First-principles data

Formula	Space group	System	Method	Remark	Result
(B, H) co-doped anatase TiO₂ (1 B_Ti + 1 H_i in 8 f.u.)	-	most stable of the configurations tested, unstressed, P1 space group	HSE06 on r²SCAN+rVV10 geometries	not checked against measurements	theoretical band-gap energy 3.63 eV
clean CoSi₂(111) surface with Si–Co–Si trilayer termination	-	N atom (bonded to 2 H and N, and to Si of the surface) of intact adsorbed N2H4, surface coverage 0.91 nm⁻²	r²SCAN ΔSCF on r²SCAN+rVV10 geometries	not checked against measurements	ΔBE(N 1s) vs. N bonded to 2 H and N in N₂H₄(g) after adding Φ of the adsorbate-free surface 0.80 eV; initial-state part of the N 1s XPS chemical shift relative to nitrogen with 2 H and one N as bonded neighbors in N₂H₄ vapor (work function of the surface before adsorption added) 4.10 eV; final-state relaxation component of the N 1s chemical shift referenced to N bonded to 2 H and N in the free N₂H₄ molecule after adding the work function of the surface without the adsorbate -3.30 eV
dissociative electron ionisation of an isolated PBr₃ molecule giving neutral PBr₂, Br⁺ and 2 outgoing electrons	-	-	r²SCAN-D4//ωB97X-D3(BJ)	not checked against measurements	thermochemical threshold at 0 K 14.38 eV
TiCl4 adsorbed on chlorinated α-Al2O3(0001), with 5.1 terminal Cl and 5.1 bridging OH per nm²	-	adsorbed without dissociation, 0.73/nm²	rev-vdW-DF2//r²SCAN+rVV10	not checked against measurements	energy of adsorption, negative when adsorption is favorable -0.22 eV
amorphous oxide of In and Zn in the atomic ratio 1:1	-	O atom (neighbours Zn at 1.97 Å (which has 4 O), In at 2.15 Å (5 O), In at 2.22 Å (6 O), In at 2.28 Å (5 O); 5.39 Å from the defect) at an O vacancy holding one H (charge 0; as H on metal; the missing O was bonded to 2 In and 2 Zn; nearest metals In at 2.0 Å, Zn at 2.1 Å, In at 2.2 Å, Zn at 2.3 Å and Zn at 3.0 Å)	HSE06 on r²SCAN geometries	a learned potential made the glass; it may ionize in a larger cell; this form is never the stable one in HSE06	s-projected atomic spin population (PAW sphere) 0.006 electrons; p-projected spin density integrated over the atomic PAW sphere 0.063 electrons
bond scission of adsorbed CHCCH that gives CHCC* and H* on molybdenum (111)	-	-	optB88-vdW//rev-vdW-DF2	not checked against measurements	reaction energy for separately adsorbed reactants and products -0.22 eV
free pair of neutral argon and cobalt atoms	-	lowest-energy state found, zero impact parameter, as a function of c.m. collision energy	scalar-relativistic PBE0	not checked against measurements	distance of closest approach at 1000 eV 0.4884 angstrom; distance of closest approach at 3000 eV 0.3269 angstrom
clean (1̄11)-oriented slab of monoclinic HfO₂	-	ligand transfer O* + PCl3 → O-PCl2* + Cl*, which hands Cl to a top Hf atom (originally bonded to 6 O), 1.31 nm^2 surface supercell	HSE06-D3(BJ)//r²SCAN+rVV10	not checked against measurements	binding energy of the reactant on the surface before reaction (negative if bound) -1.26 eV
tetragonal PbTiO₃:Nb (Nb_Ti at a head-to-tail 90° DW, wall plane (101))	-	charge state +1, defect at fractional coordinates (0.5, 0.5, 0.5) of the nonpolar parent cell, one defect per 89 Å² of domain wall	r²SCAN+rVV10	not checked against measurements; the periodic cell distorts the wall's potential step; uncorrected for its images' field, which can attract the wall	defect binding energy at the domain wall, where positive values favour binding 0.072 eV; absolute difference in defect energy between the two domains 0.003 eV
amorphous In-Ga-Zn oxide (In:Ga:Zn = 4:2:3)	-	In atom (bonded to 5 O at 2.12 to 2.36 Å), defect-free, quenched sample 5	LAK on r²SCAN geometries	such values missed their lab check, which had only other elements; a learned potential made the glass	C_Q(¹¹⁵In) 265 MHz
fcc Cu(110) with one adsorbed F atom per cell	-	108 Å² surface cell	r2SCAN	not checked against measurements	share of surface-reflected electrons that conserve k∥ 0.86; R_inter (fraction of electrons reflected into another band) 0.00
HfCp2Cl2 adsorbed on bare α-MoO3(010)	-	coverage 0.77 per nm², intact	r²SCAN+rVV10	not checked against measurements; the gap nearly closes, so it's sensitive to the cell and method	energy of adsorption, negative when adsorption is favorable -0.59 eV
WOI₃(ads) on W(110)	-	-	rev-vdW-DF2	this method missed its lab check; some starts fell apart, so it may be short-lived	E_ad (negative = bound) -6.24 eV; formation energy referenced to solid W and gas-phase HI, H₂O and H₂ -6.67 eV
Pt5TlAs	P4/mmm	r2SCAN structure	r²SCAN + Boltzmann transport with a constant relaxation time	this method missed its lab check on Hall coefficients for a constant mean free path; a component's sign depends on the scattering that is assumed	low-field ordinary Hall constant at 295 K for a field applied along the a direction (positive if hole-like) 9.19 ×10⁻¹⁰ m³/C; low-field ordinary Hall coeff. (295 K, B ∥ c, n-type negative) 8.89 ×10⁻¹⁰ m³/C; ordinary Hall coefficient R_0 in the weak-field limit at 295 K, averaged over directions (negative for electron-like carriers) 9.09 ×10⁻¹⁰ m³/C
bond scission of adsorbed Al(CH₃)₃F that gives Al(CH₃)₃* and F* on ruthenium (0001)	-	-	RPBE//rev-vdW-DF2	a bond is so stretched that an adsorbate may be little more than its pieces; a pose with a barely broken bond is lower; only an estimate, as no saddle converged; the top lies below the separated reactants or products	E_a from the adsorbed reactant 1.19 eV
nitrogen-on-oxygen substitutional defect in amorphous indium-gallium-zinc oxide (In:Ga:Zn molar ratio of 1:1:2)	-	E_F at the conduction band edge, referenced to half the total energies of N₂ and O₂	HISS	a learned potential made the glass; not checked against measurements, and a related check on crystals missed	standard deviation of the site-dependent formation energy for the charge state q = +1 0.55 eV; standard deviation of the site-dependent formation energy for the charge state q = -1 0.29 eV